First-principles data

GGA-PBEsol run on monoclinic TiGaF₅ (titanium gallium fluoride) (C2/c, No. 15), neutral V(F) center (site 3 of 3), 28-site supercell finished: avg. 1NN radial relaxation around the defect (+ outward, − inward) = 0.316 angstrom, greatest distance moved by any host atom = 0.840 angstrom
r²SCAN run on W2RuPt (I4/mmm), neutral Pt vacancy, 32-atom cell finished: avg. 1NN radial relaxation around the defect (+ outward, − inward) = -0.037 angstrom, greatest distance moved by any host atom = 0.048 angstrom
r²SCAN run on PtPd3In4 (R-3m), neutral Pd vacancy (8-fold site), 32-atom cell finished: avg. 1NN radial relaxation around the defect (+ outward, − inward) = -0.044 angstrom, greatest distance moved by any host atom = 0.045 angstrom
r²SCAN run on tetragonal Sr₈AsP₅ (I4̄, No. 82), neutral V(Sr) center (site 2 of 2), 28-site supercell finished: avg. 1NN radial relaxation around the defect (+ outward, − inward) = -0.042 angstrom, greatest distance moved by any host atom = 0.594 angstrom
GGA-PBEsol run on monoclinic Ba-Au-In compound Ba₃Au₂In₇ (C2/m, No. 12), neutral V(Ba) center (16-fold site), 36-site supercell finished: avg. 1NN radial relaxation around the defect (+ outward, − inward) = -0.039 angstrom, greatest distance moved by any host atom = 0.201 angstrom
r²SCAN run on tetragonal Al₂CO (P4̄m2, No. 115), neutral V(C) center, 32-site supercell finished: avg. 1NN radial relaxation around the defect (+ outward, − inward) = -0.085 angstrom, greatest distance moved by any host atom = 0.264 angstrom
r²SCAN run on monoclinic Y-Ir-Ga compound Y₄Ir₄Ga (C2/m, No. 12), neutral Ga(Ir) center (10-fold site), 27-site supercell finished: avg. 1NN radial relaxation around the defect (+ outward, − inward) = 0.028 angstrom, greatest distance moved by any host atom = 0.126 angstrom
r²SCAN run on CoPdSi (P4/nmm), neutral Si-on-Pd antisite, 24-atom cell finished: avg. 1NN radial relaxation around the defect (+ outward, − inward) = 0.037 angstrom, greatest distance moved by any host atom = 0.241 angstrom
r²SCAN run on Au4In3Sn2Sb (P3m1), neutral Au vacancy (next to 1 Au, 4 In and 3 Sn), 30-atom cell finished: avg. 1NN radial relaxation around the defect (+ outward, − inward) = -0.143 angstrom, greatest distance moved by any host atom = 0.216 angstrom
GGA-PBEsol run on tetragonal Ti-Pd-Ni compound Ti₈PdNi₃ (P4/mmm, No. 123), neutral Pd(Ti) center (site 2 of 4), 48-site supercell finished: avg. 1NN radial relaxation around the defect (+ outward, − inward) = 0.017 angstrom, greatest distance moved by any host atom = 0.220 angstrom
r²SCAN run on orthorhombic Zr₄TaNb₃N₈ (zirconium tantalum niobium nitride) (Amm2, No. 38), neutral V(N) center (next to 1 Nb, 1 Ta and 4 Zr), 32-site supercell finished: avg. 1NN radial relaxation around the defect (+ outward, − inward) = 0.019 angstrom, greatest distance moved by any host atom = 0.075 angstrom
r²SCAN run on cubic Hf-Zr-Mo-Zn compound HfZrMoZn (F4̄3m, No. 216), neutral V(Hf) center, 32-site supercell finished: avg. 1NN radial relaxation around the defect (+ outward, − inward) = -0.040 angstrom, greatest distance moved by any host atom = 0.053 angstrom
r²SCAN run on Ni7GaP2 (I4/mmm), neutral Ni vacancy (12-fold site), 50-atom cell finished: avg. 1NN radial relaxation around the defect (+ outward, − inward) = -0.012 angstrom, greatest distance moved by any host atom = 0.034 angstrom
r²SCAN run on rhombohedral Sc₈SiAs₃Te₄ (R3̄m, No. 166), neutral V(As) center, 32-site supercell finished: avg. 1NN radial relaxation around the defect (+ outward, − inward) = 0.041 angstrom, greatest distance moved by any host atom = 0.061 angstrom
r²SCAN run on tetragonal Ta-Ni compound Ta₃Ni₂ (I4/mmm, No. 139), neutral Ta(Ni) center, 25-site supercell finished: avg. 1NN radial relaxation around the defect (+ outward, − inward) = 0.105 angstrom, greatest distance moved by any host atom = 0.190 angstrom
r²SCAN run on triclinic In₃Ga₄PAs₆ (P1, No. 1), neutral Ga(As) center (site 2 of 6), 28-site supercell finished: avg. 1NN radial relaxation around the defect (+ outward, − inward) = -0.016 angstrom, greatest distance moved by any host atom = 0.156 angstrom
r2SCAN+rVV10 run on Cu2CrSe4 (I-42m), neutral Cr-on-Cu antisite, 35-atom cell finished: avg. 1NN radial relaxation around the defect (+ outward, − inward) = 0.034 angstrom, greatest distance moved by any host atom = 0.118 angstrom
r²SCAN run on triclinic Sn₅Ge₃Si₄ (P1, No. 1), neutral V(Ge) center (next to 1 Ge, 2 Si and 1 Sn), 24-site supercell finished: avg. 1NN radial relaxation around the defect (+ outward, − inward) = -0.558 angstrom, greatest distance moved by any host atom = 2.005 angstrom
GGA-PBEsol run on tetragonal Mg-In-Sn compound MgIn₁₂Sn₃ (P4/mmm, No. 123), neutral Sn(In) center (site 4 of 5), 32-site supercell finished: avg. 1NN radial relaxation around the defect (+ outward, − inward) = 0.006 angstrom, greatest distance moved by any host atom = 0.090 angstrom
r²SCAN run on Ba8Pt3Pd2 (C2/m), neutral Pd vacancy, 26-atom cell finished: avg. 1NN radial relaxation around the defect (+ outward, − inward) = 0.097 angstrom, greatest distance moved by any host atom = 0.105 angstrom
r²SCAN run on LaIr3Ni2 (P6/mmm), neutral La-on-Ni antisite, 36-atom cell finished: avg. 1NN radial relaxation around the defect (+ outward, − inward) = 0.162 angstrom, greatest distance moved by any host atom = 0.188 angstrom
r²SCAN run on tetragonal Ti-Pt-In compound TiPt₆In (P4/mmm, No. 123), neutral V(In) center, 32-site supercell finished: avg. 1NN radial relaxation around the defect (+ outward, − inward) = -0.054 angstrom, greatest distance moved by any host atom = 0.063 angstrom
r²SCAN run on orthorhombic La₂Pt₄AlSi₃ (lanthanum platinum aluminum silicide) (C222, No. 21), neutral V(Pt) center (site 3 of 3), 30-site supercell finished: avg. 1NN radial relaxation around the defect (+ outward, − inward) = 0.026 angstrom, greatest distance moved by any host atom = 0.197 angstrom
r²SCAN run on monoclinic Tl₃In₂I₅ (thallium indium iodide) (C2/m, No. 12), neutral In(Tl) center (site 2 of 2), 30-site supercell finished: avg. 1NN radial relaxation around the defect (+ outward, − inward) = -0.021 angstrom, greatest distance moved by any host atom = 0.026 angstrom